Simulation summary

When Br2Ca2MgO2 [P2_1/m] is calculated with r2SCAN+rVV10, the formation energy is -2.56 eV/atom.

We ran r2SCAN+rVV10 on GeTeZr(001) surface [I4/mmm] and found that its work function is 4.87 eV.